Calculated properties

HSE06 hybrid DFT gives the Ni_{Si} defect in Si2CN4 (space group Aea2) a shortest Ni–N separation, defect charge -2 of 1.94 angstrom and an off-centre displacement of the Ni atom at charge -2 of 0.27 angstrom.

PBEsol ΔSCF on r2SCAN+rVV10 geometries predicts that a C atom (in C6H18N3Ti; bonded to 3 H and N; one of 6 alike) of the adsorbed product of the step Ti(NMe2)4 → Ti(NMe2)3* + NMe2* on Ru(0001), with a quarter layer of O in hcp hollows (2×2) (coverage 0.99 per nm²) (remark: not checked against measurements; the product may have lower forms; the hole is probably overscreened in this small cell; a charge-transfer final state, so the main line may lie higher) has a core-level C 1s binding-energy shift (relative to C bonded to 3 H and N in gaseous Ti(NMe2)4, a mean over 8 such atoms, after adding the adsorbate-free surface's work function) of 0.46 eV.

DFT-LDA gives P-doped wurtzite Al0.67Sc0.33N (4.17% anion substitution) (stress-free, one quasi-random Al32Sc16P2N46 cell, uniform polarization reversal through the layered hexagonal structure) (remark: not checked against measurements) an energy barrier for polarization reversal of 110.7 meV per formula unit, an end-point energy difference of the switching path (final minus initial) at fixed dopant arrangement of 3.0 meV per formula unit and a switched charge density along c divided by two (P_s) of 108.9 μC/cm2.

ωB97M-V/SMD//B3LYP-D4 predicts that the aqueous oxidation of the Si-Sb bond of SiF3-SbH2 (a cluster model of antimony-doped silicon) by HO2⁻ (3 further explicit waters, etchant at 1 mol/L, multistep oxidation) (remark: this method missed its lab check) has an activation free energy at 25 °C (largest rise from the reactants or any earlier minimum) of 24.9 kJ mol⁻¹ and a log10(k_Eyring/s⁻¹) per bond at 25 °C with 1 mol/L etchant of 8.4.

r2SCAN on r2SCAN+rVV10 geometries predicts that a C atom (in C11H20O2; bonded to 2 C and O) of reacted 2,2,6,6-tetramethyl-3,5-heptanedione (enol) (inserted into a surface Si-N bond) on amorphous Si3N4 with 4.3 NH2 and 4.3 NH per nm² (coverage 0.43 per nm²) (remark: one small patch, and a learned potential made the glass; the surface is metastable, as it has a lower form; other products may be lower) has a ground-state partial charge on C from Bader analysis of 0.44 e, a Bader atomic charge q(C) in the core-hole final state, hole charge counted of -0.62 e and a core-hole-induced increase in the adsorbate's Bader electron count (overestimates CT) of 0.20.

binary-encounter-Bethe (BEB) theory on Hartree-Fock orbitals with an ωB97M-V threshold predicts that gaseous PHBr (name: bromohydridophosphorus) (remark: this method missed its lab check) has a peak electron-impact total ionization cross section (TICS) of 8.07 Å².

rev-vdW-DF2 predicts that an ordered monolayer of the thiol C10H5F17S (R-SH → RS* + H*, R = 1H,1H,2H,2H-perfluorodecyl, H* on a surface anion) on uncovered (0001) surface of the hexagonal phase of La2O3 (remark: not checked against measurements; a small difference, which magnifies errors; at one density or more, includes a rearrangement of the surface) has a differential reaction energy per molecule from 2.49 to 2.99 molecules/nm² (negative = favorable) of -1.3 eV and a differential reaction energy per molecule from 2.99 to 3.74 molecules/nm² (negative = favorable) of -2.8 eV.

ωB97M-V//r2SCAN+rVV10 predicts that Mo(CO)6 adsorbed on the hydroxylated monoclinic HfO2 (001) surface (7.6 bridging OH/nm²) (coverage 0.95 per nm², intact) (remark: not checked against measurements) has an E_slab+ads − E_slab − E_ads,free of -0.79 eV.